1. reactant adduct in the vapor-phase protolysis step Ta(CH$_{3}$O)$_{2}$(CH$_{3}$)Cl$_{2}$ + CH$_{3}$OH → Ta(CH$_{3}$O)$_{3}$Cl$_{2}$ + CH$_{4}$, singlet state: ωB97X-D3(BJ) Ta–C distance (bond broken in the reaction) 2.21 Å, Mayer bond order of the Ta–C bond broken in the reaction 0.97, H–O distance (bond broken in the reaction) 0.97 Å, Mayer bond order of the H–O bond broken in the reaction 0.93, Ta–O separation for the bond created by the reaction 2.31 Å, Ta-O MBO (bond formed on reaction) 0.34